HSE06 on r2SCAN+rVV10 geometries predicts that a free-standing (100) film of 4 cation layers cut from polar orthorhombic (Pca21) HfO2 (polar axis c, with 2 H2O taken up on each face per 25 Å² cell) (remark: not checked against measurements; sensitive to the arrangement of H; the k-mesh can miss a band edge) has an electron affinity χ (two-surface average) of 0.82 eV.